Simulation summary

We ran RPBE at r2SCAN's lattice on a vacancy–Al defect pair (V_{La}–Al_{La}) in hexagonal lanthanum(III) oxide in P-3m1, no. 164 (-3 charge state, slightly distorted from Cs to C1 symmetry) and found that its average Al–O bond length over 4 bonds to the defect Al is 1.813 Å.